{"compound": "ordered In₀.₅Ga₀.₅F₃", "space_group": "R3̄", "system": "(112̄0) surface plane, 7.8 Å thick film", "method": "DFT (PBEsol)", "calculated band gap [eV]": 3.41}
{"compound": "LaNi₄Sn₂Y", "space_group": "P6̄m2", "system": "(112̄0) surface plane, 4.3 Å thick film", "method": "hybrid DFT (HSE06)", "calculated band gap [eV]": 0.00}
{"compound": "Nb3WC4", "space_group": "R-3m", "system": "(11-20) surface, 4.7 Å film", "method": "hybrid DFT (HSE06)", "calculated band gap [eV]": 0.00}
{"compound": "Sb₅ScY₄", "space_group": "I4/m", "system": "(100) surface plane, 14.4 Å thick film", "method": "hybrid DFT (HSE06)", "calculated band gap [eV]": 0.00}
{"compound": "Cd₄MgSe₂Te₃", "space_group": "R3m", "system": "(112̄0) surface plane, 8.9 Å thick film", "method": "hybrid DFT (HSE06)", "calculated band gap [eV]": 2.28}
{"compound": "Ni₂Ru₂Si₃V", "space_group": "P4̄m2", "method": "BEEF-vdW", "calculated band gap [eV]": 0.00}
{"compound": "Pt5Zn4Ga", "space_group": "P4/mmm", "system": "(101) surface, 11.2 Å film", "method": "hybrid DFT (HSE06)", "calculated band gap [eV]": 0.00}
{"compound": "LiO₆Si₂V clinopyroxene", "space_group": "C2/c", "system": "(110) surface plane, 12.5 Å thick film", "method": "MVS", "calculated band gap [eV]": 0.19}